When Zn on Al's site in Al4Sb3As in P-43m (an ordered alloy) is calculated with HSE06 (remark: not checked against measurements), the highest stable charge is 0.00 e and the lowest stable charge is -1 e.

When an Ag_Mg center in MgZn7Se8 in F-43m, cubic (alloy with ordered site occupancies) is calculated with HSE06 (remark: a lower state may be missing; a charge may not be stable; a further charge may be stable), the highest stable charge is 1 e.

When Sn on Si's site in Si2CN4 in Aea2 is calculated with HSE06 (remark: a further charge may be stable), the highest stable charge is 0.00 e and the lowest stable charge is -2 e.

When an Ag_i center in 1T-HfS2 in P-3m1, trigonal is calculated with DD-RSH-CAM (remark: a lower state may be missing; this method missed its lab check), the highest stable charge is 1 e and the lowest stable charge is 0.00 e.

We ran HSE06 on a Nb_B center in cubic BAs in F-43m, cubic (remark: a charge may not be stable) and found that its highest stable charge is 2 e and its lowest stable charge is -2 e.

We ran DD-RSH-CAM on Au on Ti's site in rhombohedral BaTiO3 in R3m (remark: a further charge may be stable) and found that its highest stable charge is 1 e and its lowest stable charge is -3 e.

When a K_i center in cubic ZnSe is calculated with HSE06 (remark: a lower state may be missing; this method missed its lab check), the highest stable charge is 1 e and the lowest stable charge is 0.00 e.

We ran r2SCAN+rVV10 with HSE06 band edges on a Ca_Sb center in rhombohedral Sb2Te3 in R-3m, rhombohedral (remark: this method missed its lab check) and found that its highest stable charge is 0.00 e and its lowest stable charge is -1 e.

When an As_O center in HfZrO4 in Cmmm, orthorhombic (site 4g, first coordination shell of 1 Hf and 2 Zr, d_avg = 2.10 Å) is calculated with r2SCAN with HSE06 band edges (remark: a charge may not be stable; the carriers may be the host's own; this method missed its lab check), the highest stable charge is 7 e.

We ran DD-RSH-CAM on a Cu_Ga center in luzonite Ga3AlAs4 in P-43m, cubic (alloy with ordered site occupancies) (remark: this method missed its lab check) and found that its highest stable charge is 0.00 e and its lowest stable charge is -2 e.

When K on Hf's site in HfSiO4 in I41/amd is calculated with r2SCAN with HSE06 band edges (remark: a charge may not be stable; a further charge may be stable), the highest stable charge is 1 e.

We ran r2SCAN with HSE06 band edges on a Sn_Sb center in Al8SbAs7 in F-43m, cubic (alloy with ordered site occupancies) (remark: a further charge may be stable; this method missed its lab check) and found that its highest stable charge is 0.00 e and its lowest stable charge is -1 e.